DFT results

Compound; Symmetry; System; Functional; Volume [Å³ per atom]
Ta₃WAs₄; C2, #5; -; PET-OMAD-S (machine-learned potential); 17
ZrNiSi₄; R3̄m, #166; -; PET-OMAD-S (machine-learned potential); 15
PdPt₅Ag₂; Immm, #71; uniaxial strain ∥ [001]: -1.6%; EAM (force field); 15
Pd2Au; I4/mmm; -; r2SCAN; 16
CsCaP; P4/nmm, #129; 8 GPa; r2SCAN; 28
Ca₃GeS₄; Pmm2, #25; -; LDA; 21
Li₃ReO₄; I4̄2m, #121; 10 GPa; SCAN; 9
CaMgLa2; Fm-3m; -; MACE-MPA-0 (machine-learned potential); 34
Ru₅Ge; P2/m, #10; uniaxial strain ∥ [010]: -1%; HISS; 13
MnInSi; Pmmm; -; r2SCAN; 18
YSc₂Rh₃; P4/mmm, #123; -; PET-OMAD-S (machine-learned potential); 17
GaWCN; P3m1, #156; -; OFR2; 12
Sc6CuAuIn4; I4/mmm; -; PBEsol; 20
KAg₂CuO₂; I4/mmm, #139; -; SOGGA; 16
BaCa₄Te₅; C2/m, #12; biaxially strained by -4.5% in the (001) plane; MACE-MPA-0 (machine-learned potential); 33
SAt; P1̄, #2; -; r2SCAN+D3(BJ); 38
ZrMoC₂; R3m, #160; -; SevenNet-0 (machine-learned potential); 12
cubic aluminum phosphide; -; uniaxial strain ∥ [111]: +2.4%; r2SCAN; 21
GeSi₃O₈; P2/m, #10; -; BLYP; 9
Cd₂Hg₂STe₃; P3m1, #156; -; PBEsol; 32
TiAlO₃; R3̄, #148; -; r2SCAN+D3(BJ)-ATM; 9
BeCd₃SeTe₃; Amm2, #38; -; MACE-MPA-0 (machine-learned potential); 31
Cd5STe4; R3m; +1.6% uniaxial strain along [1-100]; HSE06; 33
MgIr₃; Imm2, #44; biaxially strained by -2.25% in the (001) plane; PBEsol; 14